## HfTe5 (Cmcm), electrons
HSE06 with spin–orbit coupling results
(S²σ/τ)_max at T = 300 K: 76 ×10¹⁰ W/(m K² s)
(S²σ/τ)_max at T = 600 K: 150 ×10¹⁰ W/(m K² s)
(S²σ/τ)_max at T = 900 K: 190 ×10¹⁰ W/(m K² s)

## Bi3ScO6 (P21/c), electron transport
r2SCAN with spin–orbit coupling results
peak thermoelectric power factor per relaxation time at 300 K for a thermopower magnitude of 100 μV/K or more: 3.0 ×10¹⁰ W/(m K² s)

## Li3(TeO3)(OH) (P21/m), mobile holes (h⁺)
HSE06 with spin–orbit coupling results
(S²σ/τ)_max at T = 300 K: 8.2 ×10¹⁰ W/(m K² s)
(S²σ/τ)_max at T = 600 K: 19 ×10¹⁰ W/(m K² s)
(S²σ/τ)_max at T = 900 K: 26 ×10¹⁰ W/(m K² s)

## Ca3P6O6N8 (P-3), mobile holes (h⁺)
HSE06 with spin–orbit coupling results
(S²σ/τ)_max at T = 300 K: 9.2 ×10¹⁰ W/(m K² s)
(S²σ/τ)_max at T = 600 K: 18 ×10¹⁰ W/(m K² s)
(S²σ/τ)_max at T = 900 K: 24 ×10¹⁰ W/(m K² s)

## SnGe2F6 (C2/c), electron transport
r2SCAN with spin–orbit coupling results
(S²σ/τ)_max at T = 300 K: 8.4 ×10¹⁰ W/(m K² s)
(S²σ/τ)_max at T = 600 K: 21 ×10¹⁰ W/(m K² s)
(S²σ/τ)_max at T = 900 K: 30 ×10¹⁰ W/(m K² s)

## anticotunnite Na2S, mobile holes (h⁺)
HSE06 with spin–orbit coupling results
(S²σ/τ)_max at T = 300 K: 20 ×10¹⁰ W/(m K² s)
(S²σ/τ)_max at T = 600 K: 44 ×10¹⁰ W/(m K² s)
(S²σ/τ)_max at T = 900 K: 58 ×10¹⁰ W/(m K² s)

## Li3NdSb2 (P-3m1), electron transport
HSE06 results
(S²σ/τ)_max at T = 300 K: 9.9 ×10¹⁰ W/(m K² s)
(S²σ/τ)_max at T = 600 K: 31 ×10¹⁰ W/(m K² s)
(S²σ/τ)_max at T = 900 K: 61 ×10¹⁰ W/(m K² s)

## TmMgSn (I4/mmm), electron transport
r2SCAN with spin–orbit coupling results
remark: The undoped crystal's own electrons and holes change the coefficient by 10 μV/K or more up to 10²¹ per cm³ at 300 K, up to 10²¹ at 600 K and up to 10²¹ at 900 K, and the second set's often at heavier doping and lower temperature too. Those values, of which some even have their sign reversed, hang on the overlap, and on giving electrons and holes the same relaxation time. r2SCAN can close a real gap. In the DFT code and without spin-orbit coupling, HSE06 gives these bands no gap
(S²σ/τ)_max at T = 300 K: 0.087 ×10¹⁰ W/(m K² s)
(S²σ/τ)_max at T = 600 K: 0.11 ×10¹⁰ W/(m K² s)
(S²σ/τ)_max at T = 900 K: 0.083 ×10¹⁰ W/(m K² s)

## Cu2Ga2Te3Se (C2), electron transport
HSE06 with spin–orbit coupling results
(S²σ/τ)_max at T = 300 K: 5.9 ×10¹⁰ W/(m K² s)
(S²σ/τ)_max at T = 600 K: 24 ×10¹⁰ W/(m K² s)
(S²σ/τ)_max at T = 900 K: 44 ×10¹⁰ W/(m K² s)

## NaNbO2F2 (P21/c), mobile holes (h⁺)
r2SCAN with spin–orbit coupling results
remark: The holes are so heavy that they may hop rather than move in bands, which the calculation assumes
(S²σ/τ)_max at T = 300 K: 15 ×10¹⁰ W/(m K² s)
(S²σ/τ)_max at T = 600 K: 16 ×10¹⁰ W/(m K² s)
(S²σ/τ)_max at T = 900 K: 17 ×10¹⁰ W/(m K² s)

## BiIrS (P213), electron transport
r2SCAN with spin–orbit coupling results
remark: The undoped crystal's own electrons and holes change the coefficient by 10 μV/K or more up to 10¹⁸ per cm³ at 600 K and up to 10¹⁹ at 900 K, and the second set's often at heavier doping and lower temperature too. Those values hang on the gap, and on giving electrons and holes the same relaxation time. r2SCAN usually makes a gap too narrow. HSE06 gives these bands a gap of 1.20 eV
peak thermoelectric power factor per relaxation time at 300 K for a thermopower magnitude of 100 μV/K or more: 18 ×10¹⁰ W/(m K² s)

## 2H-SiC (P63mc), holes
r2SCAN with spin–orbit coupling results
(S²σ/τ)_max at T = 300 K: 11 ×10¹⁰ W/(m K² s)
(S²σ/τ)_max at T = 600 K: 36 ×10¹⁰ W/(m K² s)
(S²σ/τ)_max at T = 900 K: 65 ×10¹⁰ W/(m K² s)